Relaxed structures from a DFT study of AlMe2(OiPr) adsorbed on Si(100)-(2×1), with one NH2 and one H on each dimer, and every NH2 on the same side of the row

They can include metastable forms and reference structures, such as a clean host or a free molecule. Learned potentials proposed many of the starting structures, and made any amorphous part.

A slab (AlC5H41N4OSi56), relaxed in r2SCAN+rVV10 with the first 32 atoms held:
108
Lattice="10.8715 0 0 0 10.8715 0 0 0 35" pbc="T T F"
H 0.806 0.806 5.006
H 6.239 0.804 5
H 1.912 1.912 5.006
H 7.35 1.914 5
H 3.524 3.524 5.006
H 8.957 3.522 5
H 4.63 4.63 5.006
H 10.068 4.632 5
H 0.804 6.239 5
H 6.242 6.242 5.006
H 7.348 7.348 5.006
H 1.914 7.35 5
H 3.522 8.957 5
H 8.959 8.959 5.006
H 4.632 10.068 5
H 10.066 10.066 5.006
Si 0 0 5.928
Si 5.436 0 5.928
Si 2.718 2.718 5.928
Si 8.154 2.718 5.928
Si 0 5.436 5.928
Si 5.436 5.436 5.928
Si 2.718 8.154 5.928
Si 8.154 8.154 5.928
Si 4.077 1.359 7.287
Si 9.513 1.359 7.287
Si 1.359 4.077 7.287
Si 6.795 4.077 7.287
Si 4.077 6.795 7.287
Si 9.513 6.795 7.287
Si 1.359 9.513 7.287
Si 6.795 9.513 7.287
Si 8.13 0.02 8.646
Si 5.459 2.686 8.642
Si 10.849 2.744 8.644
Si 8.183 5.414 8.642
Si 2.692 5.459 8.641
Si 0.015 8.133 8.646
Si 5.415 8.18 8.642
Si 2.741 10.856 8.644
Si 1.359 1.367 9.923
Si 4.068 4.064 9.906
Si 6.807 6.802 9.913
Si 9.505 9.511 9.932
Si 6.794 1.352 10.088
Si 9.514 4.076 10.086
Si 1.351 6.792 10.079
Si 4.085 9.525 10.077
Si 0.003 0.003 11.232
Si 5.454 5.411 11.191
Si 2.716 2.724 11.254
Si 8.147 8.154 11.266
Si 8.163 2.704 11.479
Si 0.003 5.431 11.493
Si 2.72 8.162 11.45
Si 5.443 10.866 11.503
Si 4.167 6.712 12.639
Si 9.605 1.289 12.73
Si 4.003 1.436 12.74
Si 6.726 4.145 12.703
Si 9.444 6.864 12.744
Si 1.295 9.587 12.707
Si 1.443 4.017 12.759
Si 6.892 9.459 12.781
Si 2.204 0.504 13.944
Si 4.936 3.24 13.94
Si 7.646 5.918 13.945
Si 5.938 7.615 13.904
Si 10.386 8.664 13.935
Si 0.507 2.233 13.991
Si 3.259 4.979 13.951
Si 8.704 10.397 14.017
H 2.587 0.106 15.336
H 5.317 2.884 15.344
H 7.974 5.492 15.334
H 10.854 8.285 15.301
N 0.171 2.7 15.626
N 3.027 5.597 15.579
N 5.268 7.952 15.567
H 4.79 8.853 15.561
N 8.446 0.008 15.655
H 2.196 6.162 15.72
H 4.528 7.25 15.725
H 7.909 0.847 15.825
H 10.633 3.611 15.786
H 10.588 2.012 16.214
H 3.076 4.917 16.329
H 8.138 10.113 16.26
H 9.878 6.432 16.444
O 7.941 8.234 16.778
H 6.179 5.299 17.172
H 9.857 8.791 17.173
Al 6.292 7.894 17.306
C 9.664 6.685 17.484
C 9.105 8.099 17.578
H 5.637 10.363 17.776
H 8.939 5.963 17.869
C 5.939 6.055 17.929
H 10.587 6.594 18.064
H 4.882 5.921 18.187
H 4.336 9.294 18.283
C 5.428 9.395 18.25
H 6.507 5.787 18.826
C 8.843 8.498 19.025
H 8.443 9.512 19.077
H 5.753 9.488 19.291
H 8.124 7.819 19.492
H 9.764 8.462 19.61

A slab (AlC5H41N4OSi56), relaxed in r2SCAN+rVV10 with the first 32 atoms held:
108
Lattice="10.8715 0 0 0 10.8715 0 0 0 35" pbc="T T F"
H 0.806 0.806 5.006
H 6.239 0.804 5
H 1.912 1.912 5.006
H 7.35 1.914 5
H 3.524 3.524 5.006
H 8.957 3.522 5
H 4.63 4.63 5.006
H 10.068 4.632 5
H 0.804 6.239 5
H 6.242 6.242 5.006
H 7.348 7.348 5.006
H 1.914 7.35 5
H 3.522 8.957 5
H 8.959 8.959 5.006
H 4.632 10.068 5
H 10.066 10.066 5.006
Si 0 0 5.928
Si 5.436 0 5.928
Si 2.718 2.718 5.928
Si 8.154 2.718 5.928
Si 0 5.436 5.928
Si 5.436 5.436 5.928
Si 2.718 8.154 5.928
Si 8.154 8.154 5.928
Si 4.077 1.359 7.287
Si 9.513 1.359 7.287
Si 1.359 4.077 7.287
Si 6.795 4.077 7.287
Si 4.077 6.795 7.287
Si 9.513 6.795 7.287
Si 1.359 9.513 7.287
Si 6.795 9.513 7.287
Si 8.127 0.023 8.643
Si 5.449 2.696 8.646
Si 10.852 2.743 8.643
Si 8.181 5.417 8.643
Si 2.694 5.457 8.647
Si 0.023 8.122 8.641
Si 5.415 8.179 8.643
Si 2.745 10.853 8.644
Si 1.371 1.371 9.92
Si 4.066 4.073 9.933
Si 6.801 6.801 9.917
Si 9.504 9.497 9.907
Si 6.784 1.356 10.079
Si 9.524 4.086 10.08
Si 1.357 6.789 10.088
Si 4.079 9.515 10.082
Si 5.447 5.433 11.221
Si 0.017 10.845 11.192
Si 2.704 2.728 11.28
Si 8.153 8.155 11.254
Si 8.156 2.722 11.451
Si 0.01 5.429 11.507
Si 2.728 8.145 11.473
Si 5.436 10.866 11.495
Si 9.6 1.27 12.643
Si 4.004 1.43 12.748
Si 6.734 4.149 12.707
Si 4.179 6.728 12.703
Si 9.438 6.864 12.741
Si 1.29 9.581 12.707
Si 1.455 4.039 12.807
Si 6.879 9.451 12.756
Si 2.201 0.492 13.949
Si 0.489 2.188 13.908
Si 4.955 3.224 13.937
Si 7.636 5.939 13.944
Si 10.376 8.663 13.938
Si 3.3 4.977 14.011
Si 5.94 7.666 13.982
Si 8.7 10.397 13.951
H 2.525 0.077 15.343
H 5.392 2.848 15.316
H 8.01 5.537 15.336
H 10.756 8.317 15.343
H 9.871 3.179 15.397
N 8.486 0.092 15.601
N 10.629 2.511 15.552
N 3.147 5.503 15.648
N 5.582 8.123 15.616
H 7.739 0.763 15.743
H 10.141 1.648 15.83
H 2.533 6.29 15.815
H 5.187 9.04 15.774
H 0.186 5.541 15.903
H 5.082 7.434 16.167
H 2.909 4.744 16.295
H 8.395 10.241 16.305
H 4.351 1.294 16.809
C 0.08 5.198 16.941
O 2.346 3.03 17.013
Al 0.621 3.31 17.193
H 9.902 5.358 17.212
H 4.886 3.753 17.49
H 2.984 0.48 17.587
H 0.661 5.892 17.557
C 3.772 1.22 17.734
C 3.174 2.575 18.077
C 4.254 3.606 18.369
H 4.43 0.871 18.534
H 0.089 1.221 18.637
H 9.566 2.29 18.572
C 10.66 2.275 18.645
H 3.808 4.568 18.63
H 2.565 2.451 18.986
H 4.886 3.285 19.2
H 0.027 2.658 19.642

A slab (AlC5H41N4OSi56), relaxed in r2SCAN+rVV10 with the first 32 atoms held:
108
Lattice="10.8715 0 0 0 10.8715 0 0 0 35" pbc="T T F"
H 0.806 0.806 5.006
H 6.239 0.804 5
H 1.912 1.912 5.006
H 7.35 1.914 5
H 3.524 3.524 5.006
H 8.957 3.522 5
H 4.63 4.63 5.006
H 10.068 4.632 5
H 0.804 6.239 5
H 6.242 6.242 5.006
H 7.348 7.348 5.006
H 1.914 7.35 5
H 3.522 8.957 5
H 8.959 8.959 5.006
H 4.632 10.068 5
H 10.066 10.066 5.006
Si 0 0 5.928
Si 5.436 0 5.928
Si 2.718 2.718 5.928
Si 8.154 2.718 5.928
Si 0 5.436 5.928
Si 5.436 5.436 5.928
Si 2.718 8.154 5.928
Si 8.154 8.154 5.928
Si 4.077 1.359 7.287
Si 9.513 1.359 7.287
Si 1.359 4.077 7.287
Si 6.795 4.077 7.287
Si 4.077 6.795 7.287
Si 9.513 6.795 7.287
Si 1.359 9.513 7.287
Si 6.795 9.513 7.287
Si 8.131 0.026 8.644
Si 5.465 2.696 8.642
Si 10.845 2.741 8.642
Si 8.168 5.415 8.646
Si 2.697 5.462 8.643
Si 0.023 8.138 8.644
Si 5.412 8.174 8.647
Si 2.741 10.84 8.642
Si 1.351 1.346 9.907
Si 4.089 4.085 9.914
Si 6.787 6.793 9.932
Si 9.513 9.521 9.923
Si 6.796 1.359 10.087
Si 9.504 4.075 10.079
Si 1.367 6.807 10.078
Si 4.076 9.507 10.088
Si 2.737 2.694 11.192
Si 8.158 8.156 11.232
Si 10.869 0.006 11.254
Si 5.428 5.436 11.267
Si 8.156 2.714 11.495
Si 0.002 5.444 11.452
Si 2.725 8.148 11.504
Si 5.445 10.859 11.48
Si 1.449 3.994 12.641
Si 4.008 1.428 12.706
Si 6.725 4.147 12.746
Si 9.448 6.869 12.709
Si 6.888 9.443 12.729
Si 1.284 9.59 12.74
Si 9.597 1.299 12.76
Si 4.173 6.742 12.783
Si 2.218 0.522 13.941
Si 4.928 3.203 13.95
Si 3.218 4.899 13.907
Si 7.666 5.947 13.938
Si 10.357 8.658 13.944
Si 0.541 2.261 13.952
Si 5.985 7.682 14.017
Si 8.661 10.386 13.991
H 2.598 0.166 15.345
H 5.256 2.78 15.34
H 8.132 5.565 15.304
H 10.741 8.26 15.337
N 0.309 2.877 15.581
N 2.545 5.238 15.567
H 2.057 6.134 15.554
N 8.325 10.852 15.627
H 10.353 3.447 15.721
H 1.811 4.529 15.729
N 5.725 8.172 15.652
H 7.918 0.892 15.788
H 5.191 9.016 15.816
H 7.867 10.165 16.213
H 0.352 2.195 16.329
H 5.409 7.41 16.259
H 7.143 3.727 16.498
O 5.212 5.54 16.784
H 3.444 2.612 17.219
H 7.129 6.103 17.17
Al 3.562 5.207 17.312
C 6.93 4.006 17.532
C 6.374 5.423 17.59
H 2.925 7.686 17.761
H 6.202 3.296 17.934
C 3.208 3.38 17.966
H 7.851 3.926 18.114
H 2.153 3.252 18.231
H 1.602 6.633 18.245
C 2.696 6.722 18.232
H 3.781 3.124 18.863
C 6.11 5.859 19.026
H 5.709 6.873 19.051
H 3.003 6.812 19.279
H 5.389 5.191 19.509
H 7.03 5.836 19.614

A slab (AlC5H41N4OSi56), relaxed in r2SCAN+rVV10 with the first 32 atoms held:
108
Lattice="10.8715 0 0 0 10.8715 0 0 0 35" pbc="T T F"
H 0.806 0.806 5.006
H 6.239 0.804 5
H 1.912 1.912 5.006
H 7.35 1.914 5
H 3.524 3.524 5.006
H 8.957 3.522 5
H 4.63 4.63 5.006
H 10.068 4.632 5
H 0.804 6.239 5
H 6.242 6.242 5.006
H 7.348 7.348 5.006
H 1.914 7.35 5
H 3.522 8.957 5
H 8.959 8.959 5.006
H 4.632 10.068 5
H 10.066 10.066 5.006
Si 0 0 5.928
Si 5.436 0 5.928
Si 2.718 2.718 5.928
Si 8.154 2.718 5.928
Si 0 5.436 5.928
Si 5.436 5.436 5.928
Si 2.718 8.154 5.928
Si 8.154 8.154 5.928
Si 4.077 1.359 7.287
Si 9.513 1.359 7.287
Si 1.359 4.077 7.287
Si 6.795 4.077 7.287
Si 4.077 6.795 7.287
Si 9.513 6.795 7.287
Si 1.359 9.513 7.287
Si 6.795 9.513 7.287
Si 8.13 0.025 8.642
Si 5.461 2.696 8.644
Si 10.848 2.742 8.646
Si 8.175 5.414 8.644
Si 2.696 5.457 8.642
Si 0.022 8.133 8.644
Si 5.412 8.179 8.644
Si 2.74 10.847 8.642
Si 1.357 1.354 9.917
Si 4.08 4.079 9.92
Si 6.796 6.799 9.919
Si 9.51 9.517 9.919
Si 6.798 1.361 10.084
Si 9.509 4.078 10.084
Si 1.359 6.792 10.077
Si 4.076 9.515 10.084
Si 10.868 0.002 11.24
Si 2.736 2.697 11.228
Si 5.441 5.439 11.238
Si 8.16 8.151 11.237
Si 8.155 2.718 11.489
Si 0.002 5.434 11.48
Si 2.717 8.146 11.475
Si 5.446 10.868 11.482
Si 9.596 1.296 12.741
Si 4.014 1.422 12.735
Si 1.428 3.968 12.696
Si 6.718 4.155 12.73
Si 4.171 6.74 12.73
Si 9.443 6.868 12.732
Si 6.883 9.444 12.724
Si 1.285 9.58 12.712
Si 2.209 0.493 13.923
Si 3.206 4.93 13.889
Si 10.363 8.668 13.943
Si 0.505 2.219 13.993
Si 4.928 3.227 13.955
Si 7.653 5.94 13.951
Si 5.969 7.672 13.989
Si 8.662 10.391 13.979
H 2.577 0.052 15.302
H 5.344 2.868 15.337
H 8.037 5.566 15.345
H 10.754 8.286 15.338
H 1.556 5.336 15.542
N 2.565 5.49 15.517
N 8.332 0.032 15.61
N 0.063 2.744 15.58
H 2.685 6.499 15.6
N 5.695 8.18 15.624
H 7.761 0.862 15.711
H 5.137 9.003 15.805
H 10.238 2.182 16.053
H 0.866 2.904 16.195
H 7.984 10.191 16.241
H 5.563 7.484 16.345
H 5.609 5.235 16.354
H 4.383 1.002 16.47
O 2.732 3.052 16.878
H 2.056 1.181 17.298
Al 3.208 4.701 17.257
C 5.146 5.096 17.339
C 4.18 1.219 17.52
C 2.817 1.883 17.672
H 5.718 4.289 17.809
H 4.969 1.878 17.891
H 5.354 5.994 17.933
H 4.218 0.284 18.086
H 0.999 5.413 18.422
H 2.148 6.744 18.445
C 2.061 5.655 18.543
C 2.51 2.177 19.134
H 1.541 2.669 19.235
H 3.273 2.835 19.564
H 2.314 5.425 19.583
H 2.495 1.256 19.721

The free adsorbate (AlC5H13O), relaxed in r2SCAN+rVV10:
20
AlC5H13O
Al -1.292 0.335 -0.177
C -1.635 -1.531 0.276
H -0.988 -1.895 1.078
H -1.449 -2.181 -0.586
H -2.67 -1.7 0.582
C -2.705 1.628 -0.494
H -3.42 1.271 -1.241
H -2.319 2.59 -0.833
H -3.287 1.808 0.416
C 1.817 -0.864 -0.888
C 1.612 0.471 -0.188
C 1.98 0.397 1.285
O 0.286 0.929 -0.334
H 2.866 -1.167 -0.849
H 1.521 -0.794 -1.936
H 1.22 -1.643 -0.409
H 2.258 1.217 -0.67
H 1.81 1.36 1.767
H 1.367 -0.356 1.788
H 3.029 0.124 1.415
